DFT results

When Au$_\text{Pd}$ (next to 5 Pd and 5 Ti) in Ti$_3$Pd$_5$ (P4/mmm, tetragonal) (1 in every 20 substituted) is calculated with DFT (PBE), the lattice constant a is 3.311 Å, the lattice constant c is 11.51 Å, the mean distance from the doped site to its 10 nearest neighbours is 2.797 Å and the change in volume per atom is 0.507 %.
We ran DFT (PBE) on Ta substituting for Ti in TiAl2 (Cmmm) (1 in 12) and found that its lattice constant a is 3.935 Å, its lattice constant b is 12.19 Å, its lattice constant c is 4.000 Å, its mean distance from the doped site to its 12 nearest neighbours is 2.847 Å and its change in volume per atom is 0.110 %.